DFT results

With rev-vdW-DF2, we obtain for a sheet of Bi2Sb2STe5 (Cm) (1 layer) an electron affinity of 4.61 eV.
Calculations on Ta substituting for Sn in a sheet of SnTeS4 (1 in 12) with HSE06 yield an electron affinity of 5.10 eV.
With HSE06+D3, we obtain for a sheet of WMoS3Se (P2/m) (1 layer) (remark: doubtful) an electron affinity of 3.63 eV.
Calculations on the (100) surface of SrCaTi2O6 (I-42m) (10.8 Å film) with PBEsol yield an electron affinity of 3.69 eV.
Calculations on the (11-20) surface of Li4ZnN2 (R-3m) (5.4 Å film) with HSEsol yield an electron affinity of 2.44 eV.
Calculations on the (11-20) surface of GaAl3P2As2 (P3m1) (9.8 Å film) with HISS yield an electron affinity of 3.69 eV.
Calculations on the (010) surface of MgCd2STe2 (Imm2, orthorhombic) (19.9 Å film) with TM yield an electron affinity of 4.04 eV.
With r2SCAN, we obtain for the (100) surface of BaMgBiF (P4/nmm, tetragonal) (7.0 Å film) an electron affinity of 2.55 eV.
With LDA, we obtain for the (100) surface of BaGaAlTe4 (P4/nbm, tetragonal) (8.4 Å film) an electron affinity of 3.93 eV.
Calculations on the (110) surface of RbK2P (Fm-3m) (14.0 Å film) with r2SCAN+SOC yield an electron affinity of 1.90 eV.
Calculations on the (100) surface of zircon-type TmVO4 (7.1 Å film) with HSE06 yield an electron affinity of 3.85 eV.
With HSE06+D3, we obtain for a sheet of Hf4ZrS10 (C2/m) (2 layers) an electron affinity of 5.01 eV.